{"compound": "monoclinic HfTiS2Se2", "space_group": "No. 12", "system": "neutral Ti-on-Hf antisite defect (Ti_Hf), 36-atom simulation cell", "method": "PBE0+SOC", "calculated widest gap near the Fermi level [eV]": 1.105, "calculated gap between filled and empty levels [eV]": 1.105}
{"compound": "hexagonal KZnSb", "space_group": "No. 187", "method": "HSE12s", "calculated widest gap near the Fermi level [eV]": 1.184, "calculated gap between filled and empty levels [eV]": 1.184}
{"compound": "rhombohedral moly disulfide", "system": "Si substitutional on Mo (Si_Mo), 1/12 substitution", "method": "vdW-DF2", "calculated widest gap near the Fermi level [eV]": 0.807, "calculated gap between filled and empty levels [eV]": 0.000}
{"compound": "trigonal RaMnTeO6", "space_group": "No. 149", "method": "HSE06 hybrid DFT", "calculated widest gap near the Fermi level [eV]": 3.839, "calculated gap between filled and empty levels [eV]": 3.839, "largest spin moment on one atom [μB]": 2.772}
{"compound": "orthorhombic LiTlSSe", "space_group": "No. 24", "system": "Zn substitutional on Li (Zn_Li), 6.25% Zn substitution", "method": "HSE06 hybrid DFT", "calculated widest gap near the Fermi level [eV]": 1.733, "calculated gap between filled and empty levels [eV]": 0.000}
{"compound": "Li3IrO4", "space_group": "P-1", "system": "neutral O vacancy (next to 2 Ir and 4 Li), 32-atom cell", "method": "GAM", "calculated widest gap near the Fermi level [eV]": 0.708, "calculated gap between filled and empty levels [eV]": 0.207}
{"compound": "trigonal In4P3As", "space_group": "No. 156", "method": "HSE06 hybrid DFT", "calculated widest gap near the Fermi level [eV]": 1.015, "calculated gap between filled and empty levels [eV]": 1.015}
{"compound": "PbFAt", "system": "freestanding sheet", "method": "HSE06 hybrid DFT", "calculated widest gap near the Fermi level [eV]": 2.501, "calculated gap between filled and empty levels [eV]": 2.501}